DFT results

Calculations on orthorhombic Be4H2O9Si2 in Cmc21, No. 36 with rVV10 yield an enthalpy of formation of -2.60 eV atom⁻¹. Calculations on orthorhombic BiEuO9W2 in Pnma, No. 62 with DFT-LDA yield an enthalpy of formation of -2.49 eV atom⁻¹. With HSE06+D3, we obtain for tetragonal O4VYb in I41/amd, No. 141 an enthalpy of formation of -2.99 eV atom⁻¹. With MS2, we obtain for orthorhombic Ba5In4S7Te4 in Imm2, No. 44 an enthalpy of formation of -1.41 eV atom⁻¹. Calculations on K3SmAs2S8 in C2/c with r2SCAN meta-GGA yield an enthalpy of formation of -1.09 eV atom⁻¹. Calculations on monoclinic H3LiO6Se2 in Pc, No. 7 with MS2 yield an enthalpy of formation of -1.05 eV atom⁻¹. In the lab, H3LiO6Se2 (Pc) shows a formation enthalpy of -1371.7 kJ/mol, or -1.1847 eV/atom (single crystal, 298.15 K, solution calorimetry). With r2SCAN meta-GGA, we obtain for Pb5S2I6 in C2/m an enthalpy of formation of -0.73 eV atom⁻¹. Calculations on B2 AuY in Pm-3m, No. 221 with MS2 yield an enthalpy of formation of -0.85 eV atom⁻¹.